First-principles data

the reaction Al(N(CH3)2)3I* → Al(N(CH3)2)2I* + N(CH3)2* on Al-terminated γ-TiAl(110) by optB88-vdW//rev-vdW-DF2 (remark: this method puts whole depositions too far uphill) -> reaction energy for separately adsorbed reactants and products -0.57 eV
the reaction BHOC(CH3)(CHC(CH3)(O))* → BOC(CH3)(CHC(CH3)(O))* + H* on Ni(111) by optB88-vdW//rev-vdW-DF2 (remark: not checked against measurements) -> reaction energy for separately adsorbed reactants and products -0.11 eV
clean Ru(0001) surface, reaction [C2H3N3]* + Ru(tmm)(CO)3 → [C2H3N3]Ru(tmm)(CO)2* + CO (Ru(tmm)(CO)3 = tricarbonyl(trimethylenemethane)ruthenium) at a full inhibitor layer of 1,2,4-triazole (bound by triazole → C2H3N3*; 3.8 per nm²), less one molecule per cell,, 1.57 nm² periodic slab model by r2SCAN+rVV10 (remark: not checked against measurements; other bonds change too) -> ΔE_rxn (separated reactants → separated products) -1.35 eV
amorphous SiO2 with one OH group to six Si (modelled as Si36O75H6), reaction Si-OH + NH3 → Si-NH2 + H2O of one molecule with one Si-OH bond, at one 1.61 Å bond picked for a low transition state, with the attacked Si bonded to 4 O, and the leaving O to 1 H and 1 Si at an angle of 125° to the bond by rev-vdW-DF2 on r2SCAN+rVV10 geometries (remark: the same calculation in r2SCAN+rVV10 missed its lab check on reaction energies; the glass is a bond-switching model) -> E(reacted glass) + E(gas-phase by-product) − E(pristine glass) − E(gas-phase reactant) 0.55 eV
SiHCl3* → SiCl3* + H* step on the Ni-terminated δ-Ni2Si(100) slab (axes b < a < c) by rev-vdW-DF2 (remark: not checked against measurements) -> reaction energy for separately adsorbed reactants and products -0.25 eV
otherwise bare Si0.5Ge0.5(001)-2×1 surface, biaxially strained by −2.0% to match the in-plane lattice of Si, reaction Si2H5* → SiH(SiH3)* + H* (decomposition of an adsorbed fragment; the group's H moves to a surface Si atom that is three or more bonds from its site, and its Si atom bonds to a surface Si atom that is bonded to its site) at the two atoms of one dimer (Si-Si2H5 and Si-H), 2.36 nm² simulation cell by rev-vdW-DF2//r2SCAN+rVV10 (remark: not checked against measurements; one random arrangement of the alloy) -> energy of the products relative to the reactants 0.57 eV
H-terminated InN(0001), reaction H(g) + H* → H2(g) (abstraction by a radical) at a surface In atom, 0.75 ML H coverage, 1.30 nm² surface cell by rev-vdW-DF2//r2SCAN+rVV10 (remark: not checked against measurements) -> ΔE_rxn from the separated reactants to the separated products -2.36 eV, pre-desorption reaction energy, from separated reactants to adsorbed products -2.47 eV, energy needed to release the adsorbed product into the gas phase 0.11 eV
clean InP (110), reaction Sb (adatom) + P (top layer) → Sb (top layer) + P (adatom) (an adatom's exchange into the top layer), 1.47 nm² simulation cell by r2SCAN+rVV10 (remark: not checked against measurements) -> energy of the products relative to the reactants 0.73 eV
reaction Ir(acac)(CO)2* + O* → Ir(acac)(CO)* + CO2* on Ir(111), acac: acetylacetonate by RPBE//rev-vdW-DF2 (remark: this method puts whole depositions too far uphill) -> reaction energy for separately adsorbed reactants and products 0.02 eV
clean W(110) surface, reaction EtI → C2H5* + I* (EtI = iodoethane), 1.13 nm² periodic slab model by RPBE//r2SCAN+rVV10 (remark: not checked against measurements) -> energy of the adsorbed products relative to the separated reactants -2.01 eV
CH3NH* → CH3* + NH* step on ruthenium/silicon-terminated CsCl-type RuSi(110) by RPBE//rev-vdW-DF2 (remark: not checked against measurements) -> reaction energy for separately adsorbed reactants and products 0.18 eV
Si(100)-(2×1), with one F on each dimer atom, etch step F2(g) → F (on a further Si and a further Si) + F (on the site's neighbour Si), with the surface's Si-Si parted (the first reaction of F2 near the Si-Si back bond of (*Si)2(*SiF)SiF; biaxially strained by +2%), 1.23 nm² cell by rev-vdW-DF2//r2SCAN+rVV10 (remark: not checked against measurements) -> reaction energy ΔEr (product relative to isolated reactants) -5.74 eV
methylated amorphous SiO2 with 2.8 Si-CH3/nm² and 1.4 OH/nm² (model of SiOCH), reaction O-H* + CoCp(CO)2 → O-Co(CO)2* + CpH (CoCp(CO)2 = dicarbonyl(cyclopentadienyl)cobalt), 1.45 nm² periodic slab model by ωB97M-V//r2SCAN+rVV10 (remark: not checked against measurements; a structure isn't fully relaxed; one patch of a glass that a learned potential made; the slab may have a lower form) -> ΔE_rxn (separated reactants → separated products) 1.47 eV, energy cost of desorbing the volatile by-product 0.82 eV
elementary step CHCHCHC* → CCHCHC* + H* at the Al/Ir-terminated (110) surface of IrAl by rev-vdW-DF2 (remark: not checked against measurements) -> reaction energy for separately adsorbed reactants and products -0.31 eV
hydroxylated m-ZrO2(-111) slab carrying 4.5 bridging OH per nm², reaction [C2H3O2]* + MoCl5 → Cl* + [C2H3O2]MoCl4* at a full inhibitor layer of acetic acid (bound by AcOH + OH* → C2H3O2* + H2O; 4.5 per nm²), less one molecule per cell,, 1.33 nm² periodic slab model by HSE06-D3(BJ)//r2SCAN+rVV10 (remark: not checked against measurements; in the adsorbed product the ligand only bridges to the surface) -> energy of the adsorbed products relative to the separated reactants -1.29 eV
Ir(CO)(a) → Ir(a) + CO(a) on the Si-terminated IrSi(011) slab (bulk axes b < a < c) by optB88-vdW//rev-vdW-DF2 (remark: this method puts whole depositions too far uphill) -> reaction energy for separately adsorbed reactants and products 0.94 eV
Cu2O(100) slab with 5.6 bridge-bonded OH per nm² (native Cu oxide model), reaction C4H10O3P* + H2 → BuPO3H2 + H* at a full inhibitor layer of butylphosphonic acid (bound by BuPO3H2 + OH* → PC4H10O3* + H2O; 5.6 per nm²), 1.43 nm² periodic slab model by r2SCAN+rVV10 (remark: this method missed its lab check on layers' densities and losses) -> energy of the adsorbed products relative to the separated reactants 0.60 eV, ΔE_rxn (separated reactants → separated products) 1.66 eV, energy cost of desorbing the volatile by-product 1.06 eV
amorphous Si3N4 with 4.3 NH2 and 4.3 NH per 100 Å² of surface, reaction [C5H7O2]* + HfCl4 → Cl* + [C5H7O2]HfCl3 at a full inhibitor layer of acetylacetone (enol) (bound by Hacac + NH2* → C5H7O2* + NH3; 3.4 per nm²), less one molecule per cell,, 1.16 nm² periodic slab model by HSE06-D3(BJ)//r2SCAN+rVV10 (remark: not checked against measurements; its edge-sharing tetrahedra may be unusually reactive; one patch of a glass that a learned potential made; the separated products may be too high; the slab has a lower form) -> ΔE_rxn (separated reactants → separated products) -0.24 eV
the reaction MoO2Cl2* + Si* → MoO2Cl* + SiCl* on Si-terminated Mo5Si3(110) by optB88-vdW//rev-vdW-DF2 (remark: this method puts whole depositions too far uphill) -> reaction energy for separately adsorbed reactants and products -0.73 eV
reaction ScCp2Cl* → ScCp2* + Cl* on Al/Sc-terminated Al3Sc(111) by rev-vdW-DF2 (remark: this method puts whole depositions too far uphill) -> reaction energy for separately adsorbed reactants and products -0.01 eV
bare TiSi2(001) in the C54 phase, reaction MoCl5 → MoCl3* + Cl* + Cl* (in which further bonds part too), 1.57 nm² periodic slab model by rev-vdW-DF2//r2SCAN+rVV10 (remark: not checked against measurements; other bonds change too; the slab has a lower form) -> energy of the adsorbed products relative to the separated reactants -7.39 eV
wurtzite CoO(0001) with 5.7 bridging OH per nm² (a model of cobalt's native oxide), reaction O-H* + HfCl4 → O-HfCl3* + HCl at a full inhibitor layer of aniline (bound by aniline + OH* → C6H6N* + H2O; 3.6 per nm²), 1.40 nm² cell by rev-vdW-DF2//r2SCAN+rVV10 (remark: not checked against measurements; this method nearly closes the oxide's gap) -> ΔE_rxn (separated reactants → separated products) -1.37 eV
surface decomposition of RuH2* to RuH* + H* on the Al termination of RuAl(100) by optB88-vdW//rev-vdW-DF2 (remark: this method puts whole depositions too far uphill) -> reaction energy for separately adsorbed reactants and products 0.78 eV
clean Mo(110) surface, reaction [O]* + Ru(tmm)(CO)3 → [O]Ru(tmm)(CO)2* + CO (Ru(tmm)(CO)3 = tricarbonyl(trimethylenemethane)ruthenium) at a full inhibitor layer of acetic acid (bound by AcOH → C2H3O* + O* + ½ H2; 3.9 per nm²), 1.54 nm² periodic slab model by optB88-vdW//r2SCAN+rVV10 (remark: not checked against measurements; the separated products may be too high) -> ΔE_rxn (separated reactants → separated products) 0.75 eV